{"formula": "GeHf2Ni", "sg": "P21/m", "xc": "r2SCAN", "4p orbital population per Ge atom (occupied states)": 3.2, "EF-referenced center of mass of the occupied Ge 4p partial DOS [eV]": -3.20}
{"formula": "GeLi2MnO4", "sg": "Pmn21", "xc": "r2SCAN+U", "2p orbital population per O atom (occupied states)": 5.2, "oxygen 2p band centre (filled states only, valence band top at zero) [eV]": -3.00}
{"formula": "CrLiP2Se6", "sg": "C2", "xc": "r2SCAN+rVV10", "3d orbital population per Cr atom (occupied states)": 4.7, "chromium 3d band centre (filled states only, valence band top at zero) [eV]": -1.94, "3p orbital population per P atom (occupied states)": 3.0, "4p orbital population per Se atom (occupied states)": 4.5, "selenium 4p band centre (filled states only, valence band top at zero) [eV]": -2.50}
{"formula": "In5La2Sn", "sg": "Pbam", "xc": "r2SCAN", "5d orbital population per La atom (occupied states)": 2.5, "EF-referenced center of mass of the occupied La 5d partial DOS [eV]": -2.22, "4f orbital population per La atom (occupied states)": 0.1, "EF-referenced center of mass of the occupied La 4f partial DOS [eV]": -1.16, "5s orbital population per In atom (occupied states)": 1.2, "EF-referenced center of mass of the occupied In 5s partial DOS [eV]": -5.14}
{"formula": "AgCu2SbSe4", "sg": "I-42m", "xc": "r2SCAN", "4d orbital population per Ag atom (occupied states)": 9.8, "EF-referenced center of mass of the occupied Ag 4d partial DOS [eV]": -3.86, "3d orbital population per Cu atom (occupied states)": 9.7, "EF-referenced center of mass of the occupied Cu 3d partial DOS [eV]": -2.18, "5s orbital population per Sb atom (occupied states)": 1.6, "EF-referenced center of mass of the occupied Sb 5s partial DOS [eV]": -10.71}
{"formula": "CrInLa3S7", "sg": "P1", "xc": "r2SCAN", "5d orbital population per La atom (occupied states)": 1.7, "4f orbital population per La atom (occupied states)": 0.2, "lanthanum 4f band centre (filled states only, valence band top at zero) [eV]": -2.78, "3d orbital population per Cr atom (occupied states)": 4.8, "chromium 3d band centre (filled states only, valence band top at zero) [eV]": -2.20, "5s orbital population per In atom (occupied states)": 0.9}
{"formula": "AgInSe2", "sg": "R-3m", "xc": "r2SCAN", "4d orbital population per Ag atom (occupied states)": 9.9, "EF-referenced center of mass of the occupied Ag 4d partial DOS [eV]": -3.44, "5s orbital population per In atom (occupied states)": 1.0, "EF-referenced center of mass of the occupied In 5s partial DOS [eV]": -5.69, "5p orbital population per In atom (occupied states)": 1.6, "4p orbital population per Se atom (occupied states)": 4.7}
{"formula": "Au3Mn2Pd4", "sg": "C2/m", "xc": "r2SCAN", "3d orbital population per Mn atom (occupied states)": 5.4, "EF-referenced center of mass of the occupied Mn 3d partial DOS [eV]": -3.31, "4d orbital population per Pd atom (occupied states)": 9.4, "EF-referenced center of mass of the occupied Pd 4d partial DOS [eV]": -2.60, "5d orbital population per Au atom (occupied states)": 9.7, "EF-referenced center of mass of the occupied Au 5d partial DOS [eV]": -4.58}
{"formula": "C8H20I4N2O2Pb", "sg": "C2/c", "xc": "r2SCAN+rVV10", "2p orbital population per N atom (occupied states)": 3.3, "nitrogen 2p band centre (filled states only, valence band top at zero) [eV]": -8.42, "1s orbital population per H atom (occupied states)": 0.6, "hydrogen 1s band centre (filled states only, valence band top at zero) [eV]": -6.30, "6s orbital population per Pb atom (occupied states)": 2.0, "lead 6s band centre (filled states only, valence band top at zero) [eV]": -7.04}
{"formula": "AsCa4NSe", "sg": "I4mm", "xc": "r2SCAN", "4s orbital population per As atom (occupied states)": 1.8, "arsenic 4s band centre (filled states only, valence band top at zero) [eV]": -9.45, "4p orbital population per As atom (occupied states)": 5.0, "arsenic 4p band centre (filled states only, valence band top at zero) [eV]": -1.31, "2p orbital population per N atom (occupied states)": 4.9, "nitrogen 2p band centre (filled states only, valence band top at zero) [eV]": -1.34}
{"formula": "GeLi2RaS4", "sg": "I-42m", "xc": "r2SCAN", "4s orbital population per Ge atom (occupied states)": 1.2, "germanium 4s band centre (filled states only, valence band top at zero) [eV]": -9.49, "4p orbital population per Ge atom (occupied states)": 2.2, "3p orbital population per S atom (occupied states)": 5.0, "sulfur 3p band centre (filled states only, valence band top at zero) [eV]": -1.55}
{"formula": "AgAlPdPt", "sg": "P4mm", "xc": "r2SCAN", "4d orbital population per Pd atom (occupied states)": 9.4, "EF-referenced center of mass of the occupied Pd 4d partial DOS [eV]": -3.32, "5d orbital population per Pt atom (occupied states)": 9.1, "EF-referenced center of mass of the occupied Pt 5d partial DOS [eV]": -3.67, "4d orbital population per Ag atom (occupied states)": 9.8, "EF-referenced center of mass of the occupied Ag 4d partial DOS [eV]": -4.40}
{"formula": "YAg2Au4Al", "sg": "R-3m", "xc": "r2SCAN", "4d orbital population per Y atom (occupied states)": 2.2, "EF-referenced center of mass of the occupied Y 4d partial DOS [eV]": -3.15, "4d orbital population per Ag atom (occupied states)": 9.8, "EF-referenced center of mass of the occupied Ag 4d partial DOS [eV]": -4.92, "5d orbital population per Au atom (occupied states)": 9.7, "EF-referenced center of mass of the occupied Au 5d partial DOS [eV]": -4.96}
{"formula": "Mg3ScZn8", "sg": "P3m1", "xc": "r2SCAN", "3d orbital population per Sc atom (occupied states)": 2.4, "EF-referenced center of mass of the occupied Sc 3d partial DOS [eV]": -1.68, "3d orbital population per Zn atom (occupied states)": 10, "EF-referenced center of mass of the occupied Zn 3d partial DOS [eV]": -7.78}
{"formula": "La2Pd4Sb3Zn", "sg": "P-4m2", "xc": "r2SCAN", "3d orbital population per Zn atom (occupied states)": 10, "EF-referenced center of mass of the occupied Zn 3d partial DOS [eV]": -7.43, "5s orbital population per Sb atom (occupied states)": 1.5, "EF-referenced center of mass of the occupied Sb 5s partial DOS [eV]": -10.13, "5p orbital population per Sb atom (occupied states)": 3.6, "EF-referenced center of mass of the occupied Sb 5p partial DOS [eV]": -3.47}
{"formula": "ScMn2Pd8", "sg": "C2/m", "xc": "r2SCAN", "3d orbital population per Sc atom (occupied states)": 1.6, "EF-referenced center of mass of the occupied Sc 3d partial DOS [eV]": -2.86, "3d orbital population per Mn atom (occupied states)": 5.4, "EF-referenced center of mass of the occupied Mn 3d partial DOS [eV]": -3.31, "4d orbital population per Pd atom (occupied states)": 9.4, "EF-referenced center of mass of the occupied Pd 4d partial DOS [eV]": -2.86}
{"formula": "Ag6Al6Mg", "sg": "P6/mmm", "xc": "r2SCAN", "4d orbital population per Ag atom (occupied states)": 9.8, "EF-referenced center of mass of the occupied Ag 4d partial DOS [eV]": -5.86, "3p orbital population per Al atom (occupied states)": 2.7, "EF-referenced center of mass of the occupied Al 3p partial DOS [eV]": -4.20}
{"formula": "Y3CoGa3Si2", "sg": "P-62m", "xc": "r2SCAN", "4p orbital population per Ga atom (occupied states)": 2.2, "EF-referenced center of mass of the occupied Ga 4p partial DOS [eV]": -3.57, "3p orbital population per Si atom (occupied states)": 2.9, "EF-referenced center of mass of the occupied Si 3p partial DOS [eV]": -2.96}
{"formula": "Sc4In3Sn", "sg": "Pmm2", "xc": "r2SCAN", "3d orbital population per Sc atom (occupied states)": 1.8, "EF-referenced center of mass of the occupied Sc 3d partial DOS [eV]": -1.31, "5s orbital population per In atom (occupied states)": 1.2, "EF-referenced center of mass of the occupied In 5s partial DOS [eV]": -5.65, "5p orbital population per In atom (occupied states)": 2.6, "EF-referenced center of mass of the occupied In 5p partial DOS [eV]": -2.14}
{"formula": "GaLa2Pd4Zn3", "sg": "P-4m2", "xc": "r2SCAN", "5d orbital population per La atom (occupied states)": 2.2, "EF-referenced center of mass of the occupied La 5d partial DOS [eV]": -2.48, "4f orbital population per La atom (occupied states)": 0.2, "EF-referenced center of mass of the occupied La 4f partial DOS [eV]": -1.90, "4d orbital population per Pd atom (occupied states)": 9.4, "EF-referenced center of mass of the occupied Pd 4d partial DOS [eV]": -3.30}
{"formula": "NbPd15Sn4", "sg": "P4/mmm", "xc": "r2SCAN", "4d orbital population per Nb atom (occupied states)": 3.9, "EF-referenced center of mass of the occupied Nb 4d partial DOS [eV]": -3.63, "4d orbital population per Pd atom (occupied states)": 9.3, "EF-referenced center of mass of the occupied Pd 4d partial DOS [eV]": -3.25, "5s orbital population per Sn atom (occupied states)": 1.4, "EF-referenced center of mass of the occupied Sn 5s partial DOS [eV]": -7.94}
{"formula": "SrLaGe", "sg": "Pnma", "xc": "r2SCAN", "5d orbital population per La atom (occupied states)": 2.4, "EF-referenced center of mass of the occupied La 5d partial DOS [eV]": -1.65, "4f orbital population per La atom (occupied states)": 0.1, "EF-referenced center of mass of the occupied La 4f partial DOS [eV]": -1.23, "4s orbital population per Ge atom (occupied states)": 1.5, "EF-referenced center of mass of the occupied Ge 4s partial DOS [eV]": -7.96}
{"formula": "C20H36I2N4NiO2", "sg": "P-1", "xc": "r2SCAN+rVV10", "2p orbital population per N atom (occupied states)": 3.0, "nitrogen 2p band centre (filled states only, valence band top at zero) [eV]": -6.39, "1s orbital population per H atom (occupied states)": 0.7, "hydrogen 1s band centre (filled states only, valence band top at zero) [eV]": -5.96, "3d orbital population per Ni atom (occupied states)": 8.8, "nickel 3d band centre (filled states only, valence band top at zero) [eV]": -0.83}
{"formula": "Mn3Ga2Cr12Se24", "sg": "I-4m2", "xc": "r2SCAN", "3d orbital population per Mn atom (occupied states)": 5.3, "manganese 3d band centre (filled states only, valence band top at zero) [eV]": -3.43, "4s orbital population per Ga atom (occupied states)": 1.1, "gallium 4s band centre (filled states only, valence band top at zero) [eV]": -7.76, "4p orbital population per Ga atom (occupied states)": 1.7, "3d orbital population per Cr atom (occupied states)": 4.7}